First-principles data

Calculations on a Zn atom (bonded to 4 O; 2.67 Å from the defect) at interstitial H (charge +1; as a hydroxyl; nearest metals Zn at 2.4 Å, Zn at 2.4 Å, In at 2.6 Å, Zn at 2.7 Å and In at 2.9 Å) in amorphous phase of InGaZnO₄ (3 K/ps quench) with HSE06 on r2SCAN geometries (remark: such values missed their lab check; a learned potential made the glass) yield a quadrupole coupling C_Q of ⁶⁷Zn of 20.4 MHz.